Computed values

Within DFT (r2SCAN), an undercoordinated As with one dangling bond, two bonds to Ga and one to Al near the interface of Al2O3-capped, As-terminated GaAs(001) (1.0 Å into the GaAs from interface 2, the lower As-terminated (001) face of GaAs against Al2O3, total charge 0, reaction: among the atoms of As• + HF, a step that breaks As-H and Al-F and forms As-H and Al-F) (remark: one path at one site in one model; an end point may not be fully relaxed; not checked against measurements) is found to have an energy of the initial state relative to the neutral passivated site alone and a free H atom of -3.10 eV and an energy of the final state relative to the neutral passivated site alone and a free H atom of -1.97 eV.